## (101)-oriented α-cristobalite SiO<sub>2</sub> with a single-silanol surface concentration of 4.9 × 10¹⁴ cm⁻², Co atom (in CoHO2; bonded to O, and to 2 O of the surface) of the adsorbed product of the step O-Co(C5H5)* + H2O2 → O-Co(OOH)* + CpH (earlier: CoCp2 binds at O-H and loses Cp as CpH), at a coverage of 0.61/nm²
r2SCAN+rVV10 results
remark: the product may have lower forms
bond length Co-O: 1.81 Å
shortest bond length Co-O (to the surface): 1.82 Å
longest bond length Co-O (to the surface): 2.13 Å
height above the adsorbate-free surface's top heavy atom: 0.4 Å